Computed values

SnAs4O12 (No. 60), gap: HSE06, wavelength: 589, thickness: 500 by r2SCAN with spin-orbit coupling, by independent particles and with the shift to HSE06's gap, at long wavelengths → independent-particle refractive index with SOC in the long-wavelength limit 1.75, independent-particle birefringence in the long-wavelength limit including SOC 0.046
alpha-Bi2O2(SeO3) (No. 39), gap: HSE06, wavelength: 589, thickness: 500 by r2SCAN with spin-orbit coupling, by independent particles and with the shift to HSE06's gap, at long wavelengths → independent-particle refractive index with SOC in the long-wavelength limit 2.20, independent-particle birefringence in the long-wavelength limit including SOC 0.084
Pb4La2O7 (P-1), gap: HSE06, wavelength: 589, thickness: 500 by r2SCAN with spin-orbit coupling, by independent particles and with the shift to HSE06's gap, at long wavelengths → independent-particle refractive index with SOC in the long-wavelength limit 2.21, independent-particle birefringence in the long-wavelength limit including SOC 0.075
BiAuO2 (No. 11), gap: HSE06, wavelength: 633, thickness: 500 by r2SCAN with spin-orbit coupling, by independent particles and with the shift to HSE06's gap, at long wavelengths → independent-particle refractive index with SOC in the long-wavelength limit 2.64, independent-particle birefringence in the long-wavelength limit including SOC 0.226